Task: estimate the r²SCAN+rVV10 result for clean monoclinic ZrO2(001) substrate after SiH4 adsorption (undissociated, 0.93 molecules/nm²) (remark: the surface is metastable, as it has a lower form; at best metastable, as a reacted form is lower in r2SCAN+rVV10; a bond of the surface opens).
Answer: length of the shortest adsorbate-to-surface Si-Zr bond 2.97 Å, length of the shortest adsorbate-to-surface H-Zr bond 2.08 Å, length of the shortest adsorbate-to-surface Si-O bond 1.67 Å and largest Si-H bond length change, adsorbed minus free molecule 0.153 Å